Calculated properties

| compound | space group | functional | G0W0 band narrowing at the Fermi level (r2SCAN starting point) [%] | width of the occupied bands in r²SCAN-based single-shot GW [eV] | G_0W_0(r²SCAN) QP spectral weight Z at the Fermi energy |
|---|---|---|---|---|---|
| TaO2 | I41/amd | G₀W₀@r²SCAN | -2 | 1.58 | 0.68 |